Calculated properties

According to HSE06, N substituting for O, with F added, near the a-HfO2/a-In2O3 interface (d_int = 5.5 Å (in a-In2O3, from interface #1)) (remark: one site in one model; includes a wider rearrangement of the stack; a lower state of another sort isn't counted; an unsure charge correction; not checked against measurements) has an E_b(F) referenced to F interstitial 5.8 Å inside a-In2O3, bound > 0, E_F = E_C of a-In2O3 of 0.37 eV.